DFT results

| Crystal | Theory | Remark | AR [fΩ m²] | Mean electron reflectivity [%] | Ballistic Landauer conductance per unit area [×10¹⁵ S/m²] |
|---|---|---|---|---|---|
| Σ43 (556)[1-10] symmetric tilt grain boundary in bcc Ta | PBEsol + SOC + Landauer transport | the same calculation in r2SCAN missed its lab check; a lower structure may exist; may depend on the cell's size | 1.13 | 66.4 | 0.5892 |